When Mg4ZnSe5 (space group R3m) (on the lattice of Mg4ZnS5) is calculated with r²SCAN, the calculated E_gap is 3.1 eV. We ran LAK on AgCo₂Si₂ (space group P4/mbm) and found that its calculated E_gap is 0.0 eV. We ran rev-vdW-DF2 on ordered Ba₀.₂₅Sr₀.₇₅O (space group Cmmm) and found that its calculated E_gap is 2.7 eV. When In₃GaPAs₃ (space group Cm) is calculated with r²SCAN, the calculated E_gap is 0.3 eV. We ran HSE on MgCaNa₂As₂ (space group P4̄m2) and found that its calculated E_gap is 1.7 eV. We ran HISS on Sc₃SbSe₂Te₄ (space group R3m) and found that its calculated E_gap is 0.8 eV. As measured, unstrained HgSe (F-43m) has a band gap of 0.0 eV (zero-gap material). When cinnabar-type mercury selenide (-1.5% isotropic strain within the (112̄0) plane) is calculated with r2SCAN+D3(BJ), the calculated E_gap is 1.0 eV. We ran GGA-PBEsol on NaRhS2 (space group P-3m1) and found that its calculated E_gap is 0.8 eV. We ran r2SCAN0 on YLaO₄ (space group P1) and found that its calculated E_gap is 5.4 eV. We ran MVS on BaSbP (space group Cmmm) (under an applied pressure of 4.5 GPa) and found that its calculated E_gap is 0.0 eV. When AlZnAgSe₃ (space group Cm) is calculated with r²SCAN, the calculated E_gap is 1.1 eV. When CoVGe (space group P6₃/mmc) (under biaxial strain of -2.4% in the (0001) plane, other dimensions fixed) is calculated with rSCAN, the calculated E_gap is 0.0 eV.